{"compound": "AgGeS2", "space_group": "Pmn21", "method": "r2SCAN", "imaginary part of the interband dielectric function at 3 eV": 3.9, "imaginary part of the interband dielectric function at 5 eV": 6.2}
{"compound": "Mg5Zn", "space_group": "Cm", "method": "r2SCAN", "imaginary part of the interband dielectric function at 0.5 eV": 127, "imaginary part of the interband dielectric function at 0.75 eV": 120, "imaginary part of the interband dielectric function at 1 eV": 80, "imaginary part of the interband dielectric function at 1.25 eV": 51, "imaginary part of the interband dielectric function at 1.5 eV": 30, "imaginary part of the interband dielectric function at 2 eV": 11}
{"compound": "monoclinic Al4 Ca3 Ga2", "space_group": "No. 12", "method": "r2SCAN", "imaginary part of the interband dielectric function at 3 eV": 16, "imaginary part of the interband dielectric function at 5 eV": 4.7}
{"compound": "monoclinic Pd1 Pt8 W2", "space_group": "No. 12", "method": "r2SCAN", "imaginary part of the interband dielectric function at 3 eV": 20, "imaginary part of the interband dielectric function at 5 eV": 7.2}
{"compound": "hexagonal C2 Ge1 Hf4 Si1", "space_group": "No. 187", "method": "r2SCAN", "imaginary part of the interband dielectric function at 0.5 eV": 41, "imaginary part of the interband dielectric function at 0.75 eV": 26, "imaginary part of the interband dielectric function at 1 eV": 18, "imaginary part of the interband dielectric function at 1.25 eV": 17, "imaginary part of the interband dielectric function at 1.5 eV": 16, "imaginary part of the interband dielectric function at 2 eV": 19}
{"compound": "tetragonal Ca1 Ru1 Sn4", "space_group": "No. 140", "method": "r2SCAN", "imaginary part of the interband dielectric function at 3 eV": 20, "imaginary part of the interband dielectric function at 5 eV": 9.0}
{"compound": "ScZrAg6", "space_group": "C2/m", "method": "r2SCAN", "imaginary part of the interband dielectric function at 3 eV": 9.4, "imaginary part of the interband dielectric function at 5 eV": 7.5}
{"compound": "hexagonal Co3 La1 Sn2", "space_group": "No. 194", "method": "r2SCAN", "imaginary part of the interband dielectric function at 3 eV": 11, "imaginary part of the interband dielectric function at 5 eV": 7.4}